According to DFT (PBEsol), ordered Rb0.25K0.75GaH [Pm] has a formation energy referenced to the R-3m phases of KGaH and RbGaH of 1.514 meV per atom.